{"compound": "elemental silicon (Si)", "space_group": "Fd-3m", "system": "Pt interstitial at the Lomer dislocation, Burgers vector 1/2⟨110⟩, line along ⟨110⟩, glide plane (001), core structure: 5/7 ring, one defect per 15.4 Å of line", "method": "HSE06 on r2SCAN geometries", "remark": "the same calculation in r2SCAN missed its lab check; the crystal between the cell's cores is strongly sheared", "defect–dislocation binding energy at E_F = E_V + 0.23 eV, positive for attraction [eV]": 1.47, "defect–dislocation binding energy at E_F = E_V + 0.93 eV, positive for attraction [eV]": 1.47}
{"compound": "carborundum (SiC)", "space_group": "F-43m", "system": "Ge substituting for Si at the C core of a 90° Shockley partial, Burgers vector 1/6⟨112⟩, line along ⟨110⟩, glide plane (111), core structure: glide set, with the double-period reconstruction, one defect per 12.3 Å of line", "method": "dielectric-dependent r2SCAN hybrid on r2SCAN geometries", "remark": "the same calculation in r2SCAN missed its lab check in Si", "dislocation binding energy of the defect with charge 0, positive if attractive [eV]": 0.29}